Calculated properties

compound, space group, system, functional, remark, result
Cd3Zn3Se2Te4, P3m1, +3% strain applied along the [1-100] axis, Stillinger-Weber (force field), -, strain energy E_s 4.972 meV atom⁻¹; applied uniaxial stress (σ > 0 for tension) 1.889 GPa
NaMgF3, Pnma, "uniaxially strained by +4.5% along [100], zero transverse strain", PBE+D3, -, strain energy E_s 9.256 meV atom⁻¹; applied uniaxial stress (σ > 0 for tension) 5.433 GPa
TaMo2Cu2Al6, Cm, +1.6% biaxial strain in the (001) plane, PET-OMat-S (machine-learned potential), -, strain energy E_s 3.625 meV atom⁻¹; mean in-plane stress σ_∥ (positive = tensile) 2.405 GPa
ordered In0.5Al0.5N, P3m1, "(0001) in-plane biaxial strain of +4.5%, no out-of-plane cell relaxation", PET-OMat-S (machine-learned potential), -, strain energy E_s 52.02 meV atom⁻¹; mean in-plane stress σ_∥ (positive = tensile) 12.69 GPa
BiSbSeTe2, Cm, "(001) in-plane biaxial strain of +2%, no out-of-plane cell relaxation", PBE+D3(BJ), -, strain energy E_s 5.980 meV atom⁻¹; mean in-plane stress σ_∥ (positive = tensile) 1.454 GPa
SiC3, P-4m2, +1.5% biaxial strain in the (001) plane, DFT (LDA), -, strain energy E_s 6.862 meV atom⁻¹; mean in-plane stress σ_∥ (positive = tensile) 8.993 GPa
NaLiNb2O6, R3, -2.4% uniaxial strain along [0001], MACE-MPA-0 (machine-learned potential), -, strain energy E_s 3.253 meV atom⁻¹; applied uniaxial stress (σ > 0 for tension) -3.618 GPa
ordered Sn0.5Si0.5O2, P21, shear strain of +5.4% between the [100] and [010] directions, rigid-ion Morse (force field), doubtful: it relaxed to a cell whose proportions differ from the given one's by over 8%, strain energy E_s 3.837 meV atom⁻¹; τ 1.559 GPa
BC8 C, -, ε_biax = +1.2% in the (110) plane, SevenNet-l3i5+D3(BJ) (machine-learned potential), -, strain energy E_s 4.133 meV atom⁻¹; mean in-plane stress σ_∥ (positive = tensile) 10.03 GPa
Ba2SrTi3O9, Cmmm, -2.4% uniaxial strain along [100], SevenNet-l3i5 (machine-learned potential), -, strain energy E_s 6.052 meV atom⁻¹; applied uniaxial stress (σ > 0 for tension) -6.348 GPa
ordered Mg0.5Zn0.5F2, Cmmm, shear strain of +4.5% between the [010] and [001] directions, DFT (LDA), -, strain energy E_s 2.960 meV atom⁻¹; τ 1.969 GPa
InGa5As6, P3m1, "uniaxially strained by -3% along [0001], zero transverse strain", MACE-MPA-0+D3(BJ) (machine-learned potential), -, strain energy E_s 10.58 meV atom⁻¹; applied uniaxial stress (σ > 0 for tension) -4.868 GPa